| formula | space group | system | method | remark | result |
|---|---|---|---|---|---|
| MoSe$_2$ (molybdenum selenide) | - | sheet, +1% biaxial strain in its plane | MACE-MPA-0+D3(BJ) (machine-learned potential) | - | strain energy per atom 2.537 meV/atom; mean normal membrane stress (tension positive) 1.259 N/m |
| SrMnO$_3$ (strontium manganese oxide) | #221 | at 4.5 GPa | MACE-MPA-0 (machine-learned potential) | - | longitudinal acoustic velocity (polycrystalline average) 6.945 km/s; polycrystalline shear wave velocity 4.084 km/s; Debye temperature from elastic constants 600.9 K |
| ordered Sn$_{0.125}$Si$_{0.875}$ | #146 | - | RPBE | without LO-TO splitting | highest phonon wavenumber at q = 0 (without LO–TO splitting) 462 1/cm |
| TbAgMn$_6$O$_8$ (terbium silver manganese oxide) | #146 | - | PBE+U | - | a 9.117 Å; cell parameter along the c axis 8.631 Å |